Simulation summary

We ran DFT (r2SCAN) on BaAg2CuV2O8 (P-1) and found that its formation energy is -2.00 eV per atom. When hexagonal GdScB₄ (P6/mmm) is calculated with DFT (r2SCAN), the atomic volume is 11.2 Å³ per atom.